Computed values

Formula	Space group	System	Method	Remark	Result	experiment
ilmenite magnesium metastannate	-	-	HSE06	-	HSE06 conduction-band complexity factor 1; HSE06 electron effective mass along the lightest direction 0.32 m₀; maximum eigenvalue of the electron effective mass tensor at the HSE06 level 0.34 m₀; assured Fermi surface complexity factor for electrons from HSE06 1; assured HSE06 electron DOS effective mass 0.32 m₀; min[E_CB2(k) − E_CB1(k)] for k near the CBM (HSE06, up to 5 eV) 3.38 eV	-
Zn₄OF₆	P4₂/nmc	-	r²SCAN	-	computed VBM–CBM gap 3.56 eV	-
orthorhombic potassium thioantimonate	-	-	DD-RSH-CAM with spin-orbit coupling	-	computed VBM–CBM gap 4.60 eV	-
Y2(CN2)3	R-3c	-	r²SCAN+rVV10	-	B0 81 GPa	-
YZr₅N₄ (201)	C2/m	-	r²SCAN	-	WF 3.79 eV	-
Pb2ZrTiO6	I4mm	Sb on Ti's site	r²SCAN, against HSE06's band edges	-	depth of the donor charge transition level from the CBM 0.34 eV; acceptor ionisation energy (EA − EV) 3.06 eV; deepest defect transition level, from the nearer of the VBM and CBM 0.34 eV	-
SrSiTeO6	P312	-	HSE06+D3	-	computed smallest valence-to-conduction band separation at the same k-point 5.93 eV; computed fundamental gap including spin–orbit effects 5.73 eV; mass per unit volume 5.02 g/cm³; energy above the convex hull of competing phases -18 meV per atom	-
ZnZrNb₂O₈ (101)	P2	-	HSE06, as a correction to r²SCAN+rVV10	a learned potential puts a cut that couldn't be used 0.21 J/m² lower	E_vac − E_VBM (HSE06) 8.49 eV; electron affinity (EA) from the HSE06 hybrid functional 3.64 eV	-
CaRuO₄	Cmcm	-	r²SCAN	-	maximum local magnetic moment 0.58 μ_B; magnetisation μ0M 0.00 T; magnitude of the spin polarisation P at the Fermi energy 0.00 %; energy change from FM to the most stable non-FM ordering -25 meV per magnetic atom	-
double perovskite Sr₂MnTeO₆	P2₁/c	-	r²SCAN	-	G 62 GPa; E 162 GPa	-
sulfur trioxide (SO₃)	P2₁/c	-	r²SCAN+rVV10	-	formation energy per atom -1.16 eV/atom	formation enthalpy = -454.51 kJ/mol (beta)
BaGe2O5	Cmce	gap: HSE06, wavelength: 589, thickness: 500	r²SCAN	-	computed Kane energy parameter of the lowest vertical band-to-band transition 0.00 eV	-